We ran r²SCAN on orthorhombic Al3CoMg (Pnma) and found that its electrons per atom (filled shells, Co 3d) is 8.2, its band centre from the Fermi level (filled shells, Co 3d) is -1.67 eV, its electrons per atom (filled shells, Al 3p) is 2.4 and its band centre from the Fermi level (filled shells, Al 3p) is -3.59 eV. We ran r²SCAN on Mg2Cu2Al3 (C2/m) and found that its permittivity at 633 nm (ε1) is -8.3 and its permittivity at 633 nm (ε2) is 29. When monoclinic NiBiAc2O6 (C2/m) is calculated with HSE06, the computed band gap is 0.0 eV. We ran r²SCAN on orthorhombic Al8Rh2Ti (Immm) and found that its interband ε2 (3 eV) is 20 and its interband ε2 (5 eV) is 14. When orthorhombic PdPb2F6 (Cmce) is calculated with r²SCAN, the distance to the next valence band is 0.00 eV. We ran r²SCAN on RhPtAg (P4/nmm) and found that its states at the Fermi level is 0.78 per eV per atom. When tetragonal Au2YbSi2 (I4/mmm) is calculated with r²SCAN, the mean Bader charge (Yb) is 1.51 e, the mean Bader charge (Au) is -0.91 e and the mean Bader charge (Si) is 0.16 e. We ran r²SCAN on tetragonal Pt3RuPu2Si4 (P-4m2) and found that its computed band gap with spin-orbit coupling is 0.00 eV. When cubic Zn4IrSc (F-43m) is calculated with r²SCAN, the energy above hull is 0.0 meV/atom, the cohesive energy is 3.36 eV/atom, the density is 9.72 g/cm³ and the formation energy with spin-orbit coupling is -0.511 eV/atom. When hexagonal Ga2Rh3La (P6/mmm) is calculated with r²SCAN, the states at the Fermi level per eV per atom of its element (La 5d) is 0.52, the states at the Fermi level per eV per atom of its element (La 4f) is 0.077, the states at the Fermi level per eV per atom of its element (Rh 4d) is 0.48, the states at the Fermi level per eV per atom of its element (Ga 4s) is 0.035 and the states at the Fermi level per eV per atom of its element (Ga 4p) is 0.37. We ran r²SCAN on rhombohedral AgMg2Ba (R3m) and found that its interband ε2 (3 eV) is 7.1 and its interband ε2 (5 eV) is 2.4. When rhombohedral Ag4Mg3 (R-3) is calculated with r²SCAN, the interband ε2 (3 eV) is 4.2 and the interband ε2 (5 eV) is 2.7. When monoclinic Au2CsF7 (C2/c) is calculated with r²SCAN, the mean Bader charge (Cs) is 0.96 e, the mean Bader charge (Au) is 1.55 e and the mean Bader charge (F) is -0.58 e. We ran r2SCAN+rVV10 on orthorhombic SiOF2 (Pbcm) and found that its field gradient Vzz (Si) is -1.77 ×10²¹ V/m², its field gradient's asymmetry (Si) is 0.98, its field gradient Vzz (O) is 9.98 ×10²¹ V/m², its field gradient's asymmetry (O) is 0.10, its quadrupole coupling size (O) is 6.18 MHz and its highest NQR line (O) is 1.85 MHz. We ran r²SCAN on Pr5Co2B6 (R-3m) and found that its plasma frequency is 1.88 eV, its rms Fermi velocity is 2.84 ×10⁵ m/s, its resistivity times mean free path is 44.4 ×10⁻¹⁶ Ω m², its lowest plasma frequency is 0.95 eV, its highest plasma frequency is 2.20 eV and its resistivity times mean free path along best axis is 33.8 ×10⁻¹⁶ Ω m². When cubic Cu3Er3Sb4 (I-43d) is calculated with r²SCAN, the bulk over shear modulus is 1.52, the longitudinal sound speed is 4.18 km/s, the transverse sound speed is 2.48 km/s, the mean sound speed is 2.74 km/s, the Debye temperature is 294 K and the minimum lattice thermal conductivity is 0.66 W/(m K).